CaGa2Se4 [No. 66]; r2SCAN+rVV10 shifted to the HSE06 gap; n(0) 2.51; electronic dielectric constant 6.31; RI at 589 nm 2.67; Δn(λ → ∞) 0.215; birefringence at a wavelength of 589 nm 0.256; Vd 13